r²SCAN run on tetragonal V8Ru3Pd (P4/mmm) finished: calculated density = 8.41 g/cm3, cohesion energy = 5.30 eV per atom, density of states at the Fermi level = 0.867 per eV per atom
r²SCAN run on LaY7O12 (C2/c), (011) surface finished: surface formation energy = 1.0 J m-2